Simulation summary

Within r2SCAN+rVV10, K2SnI2Cl2 (C2/m) is found to have a band centre from the valence band top (filled shells, I 5p) of -1.99 eV, an electrons per atom (filled shells, Cl 3p) of 5.7 and a band centre from the valence band top (filled shells, Cl 3p) of -2.45 eV.

Within DFT (r2SCAN), Cu3Au2 (Immm) is found to have a nearest neighbours (Cu–Cu) of 2.49 Å and a nearest neighbours (Cu–Au) of 2.66 Å.

Within DFT (r2SCAN), Ag2AuSb (I4/mmm) is found to have an energy of formation of 0.05 eV/atom.

YbCu2Ge2 (I4/mmm) was studied in DFT (r2SCAN), where its interband ε2 (0.5 eV) equals 68, its interband ε2 (0.75 eV) equals 63, its interband ε2 (1 eV) equals 24, its interband ε2 (1.25 eV) equals 14, its interband ε2 (1.5 eV) equals 10 and its interband ε2 (2 eV) equals 12.

Within DFT (r2SCAN), MgSc6Se8 (Fm-3m) is found to have an elastic constant (C11) of 178 GPa, an elastic constant (C12) of 27.4 GPa and an elastic constant (C44) of 37.8 GPa.

Within r2SCAN+U+rVV10, Fr3TiCl6 (C2/c) is found to have a calculated least direct gap of 1.83 eV and a calculated band gap with spin-orbit coupling of 1.81 eV.

manganic phosphate (MnPO4) (P-1) was studied in r2SCAN+U, where its mean Bader basin volume (Mn) equals 9.4 Å³, its mean Bader basin volume (P) equals 2.8 Å³ and its mean Bader basin volume (O) equals 15.3 Å³.

SrMgAsH (P4/nmm) was studied in DFT (r2SCAN), where its electrons per atom (filled shells, As 4s) equals 1.8, its band centre from the valence band top (filled shells, As 4s) equals -9.80 eV, its electrons per atom (filled shells, As 4p) equals 4.9, its band centre from the valence band top (filled shells, As 4p) equals -1.59 eV, its electrons per atom (filled shells, H 1s) equals 1.6 and its band centre from the valence band top (filled shells, H 1s) equals -2.30 eV.

Ti2Rh3Ga (P-3m1) was studied in DFT (r2SCAN), where its electrons per atom (filled shells, Ti 3d) equals 2.7, its band centre from the Fermi level (filled shells, Ti 3d) equals -2.91 eV, its electrons per atom (filled shells, Rh 4d) equals 8.3, its band centre from the Fermi level (filled shells, Rh 4d) equals -3.52 eV, its electrons per atom (filled shells, Ga 4s) equals 1.2 and its band centre from the Fermi level (filled shells, Ga 4s) equals -7.94 eV.

Within DFT (r2SCAN), Mn3CoAsP3 (Pm) is found to have a mean Bader basin volume (Mn) of 9.7 Å³, a mean Bader basin volume (Co) of 10.2 Å³, a mean Bader basin volume (As) of 16.5 Å³ and a mean Bader basin volume (P) of 15.5 Å³.

Ni7Ge2Si (I4/mmm) was studied in DFT (r2SCAN), where its unscreened plasma energy of free electrons equals 4.17 eV, its least unscreened plasma energy over polarisations equals 4.05 eV, its lowest plasmon equals 18.43 eV, its plasmonic quality −ε1/ε2 at 633 nm equals 0.55, its sunlight absorbed by an opaque piece equals 37 % and its daylight through a 10 nm film equals 28 %.

Within DFT (r2SCAN), Li2BaSrAsP (P3m1) is found to have an electron density of states mass of 1.6 m_e, an effective density of conduction states at 300 K of 5.2e+19 per cm³, a distance to the next conduction band of 0.70 eV, a hole mass of 0.56 m_e, a hole density of states mass of 0.99 m_e and an effective density of valence states at 300 K of 2.5e+19 per cm³.

Within DFT (r2SCAN), huntite-type dysprosium aluminium borate (remark: 4f levels left out) is found to have a gap slope with pressure of 12.2 meV/GPa, a calculated gap slope with log volume of -2.41 eV, a calculated least direct gap slope with log volume of -2.32 eV and a hydrostatic bulk modulus of 198 GPa.

Within DFT (r2SCAN), Ag4AuAl (Cmmm) is found to have a permittivity at 633 nm (ε1) of -17 and a permittivity at 633 nm (ε2) of 6.1.

SrAuP (P-6m2) was studied in DFT (r2SCAN), where its calculated band gap equals 0.00 eV.

Y2AuSi (P21/m) was studied in DFT (r2SCAN), where its plasma frequency equals 3.00 eV, its rms Fermi velocity equals 3.32 ×10⁵ m/s, its resistivity times mean free path equals 19.7 ×10⁻¹⁶ Ω m², its lowest plasma frequency equals 1.89 eV, its highest plasma frequency equals 4.27 eV and its resistivity times mean free path along best axis equals 10.6 ×10⁻¹⁶ Ω m².

Within DFT (r2SCAN), MgAgAu2Zn (P21/m) is found to have a nearest neighbours (Au–Zn) of 2.65 Å, a nearest neighbours (Ag–Zn) of 2.72 Å and a nearest neighbours (Mg–Au) of 2.79 Å.

Within DFT (r2SCAN), Pt2ZnIn (P4/mmm) is found to have an interband ε2 (3 eV) of 13 and an interband ε2 (5 eV) of 7.2.

C7H7AgO3S (P21/c) was studied in r2SCAN+rVV10, where its energy above hull equals 230 meV/atom, its cohesive energy equals 4.78 eV/atom and its density equals 2.46 g/cm³.

Within hybrid DFT (HSE06), MnTcO4Cl (C2/m) is found to have a calculated band gap of 2.36 eV.

Within r2SCAN+rVV10, K2BaSbH (P4/mmm) is found to have an electron mass (in the ab plane) of 0.45 m_e and an electron mass (along c) of 0.41 m_e.

Within DFT (r2SCAN), Rh2SbAs (P21/m) is found to have an electrons per atom (filled shells, As 4s) of 1.7, a band centre from the Fermi level (filled shells, As 4s) of -12.09 eV, an electrons per atom (filled shells, As 4p) of 3.3 and a band centre from the Fermi level (filled shells, As 4p) of -4.68 eV.

CaY3Se4 (I4/mmm) was studied in DFT (r2SCAN), where its interband ε2 (0.5 eV) equals 73, its interband ε2 (0.75 eV) equals 17, its interband ε2 (1 eV) equals 4.9, its interband ε2 (1.25 eV) equals 2.3, its interband ε2 (1.5 eV) equals 1.5 and its interband ε2 (2 eV) equals 1.1.

Within DFT (r2SCAN), CASN (CaAlSiN3) (P21) is found to have a distance to the next valence band of 0.44 eV.

Within r2SCAN+rVV10, Ge2TeSe (Pm) is found to have a states at the Fermi level of 0.003 per eV per atom.

Within hybrid DFT (HSE06), TlU(PO4)2 (P-3m1) is found to have a calculated least direct gap of 3.87 eV.

C26H36N4O6 (P-1) was studied in r2SCAN + spin-orbit coupling, where its valence spin splitting equals 0.00 meV, its valence spin splitting coefficient α equals 0.00 eV Å, its conduction spin splitting equals 0.00 meV and its conduction spin splitting coefficient α equals 0.00 eV Å.

Within DFT (r2SCAN), Mn4AlGeC2 (P-6m2) is found to have an absorption of a small sphere in water (400 to 700 nm) of 12 μm²/μm³ and an absorption of a small sphere in water (700 to 1350 nm) of 3.6 μm²/μm³.

YCuS2 (P2/m) was studied in r2SCAN shifted to the HSE06 gap, where its calculated onset above band gap equals 0.41 eV, its onset of direct absorption at 10 per μm equals 2.84 eV, its direct absorption at 589 nm equals 0.00 per μm and its efficiency of an ideal solar cell 0.5 μm thick by direct absorption equals 9.8 %.

Ag4Zn2Ga (Cmmm) was studied in DFT (r2SCAN), where its nearest neighbours (Ag–Zn) equals 2.68 Å and its nearest neighbours (Ag–Ga) equals 2.69 Å.

Within GW (G0W0@r2SCAN), Al2SnO4 (Ama2) is found to have a calculated least direct gap of 5.92 eV, a quasiparticle weight at valence top of 0.80, a quasiparticle weight at conduction bottom of 0.83, a calculated band gap with spin-orbit coupling of 5.88 eV and a calculated least direct gap with spin-orbit coupling of 5.91 eV.

C16H20Br6N6O2Re (P-1) was studied in r2SCAN+rVV10, where its electron density of states mass equals 2.6 m_e, its effective density of conduction states at 300 K equals 1e+20 per cm³, its distance to the next conduction band of its spin equals 0.01 eV, its distance to the conduction bottom of the other spin equals 0.17 eV, its hole mass equals 40 m_e and its hole density of states mass equals 10 m_e.